DFT results

Q: What does r2SCAN+D3(BJ) give for Si$_2$Se$_3$S [No. 4]?
A: The formation energy per atom is -0.59 eV/atom.

Task: estimate the SevenNet-0 (machine-learned potential) result for SrPb3Ga4O10 [P1].
Answer: formation energy per atom -1.68 eV/atom

Task: estimate the optB88-vdW result for Ti$_2$SiGe$_3$ [No. 156].
Answer: atomic volume 24.3 Å3/atom

Q: What does HLE17 give for WMoSe2S2 [P1] (remark: doubtful)?
A: The average electron effective mass is 0.76 mₑ.